DFT results

2H-tantalum disulfide [P6_3/mmc], +1% biaxial strain parallel to (0001), zero out-of-plane strain / r2SCAN+D3(BJ)-ATM / N(E) within ~0.2 eV of EF: 0.791 states/eV per atom / ΔE vs. the undeformed cell: 3.574 meV atom⁻¹ / avg. in-plane stress (+ = tension): 2.716 GPa
Cu2NiSn [P4/mmm] / LDA+SOC / N(E) within ~0.2 eV of EF: 0.443 states/eV per atom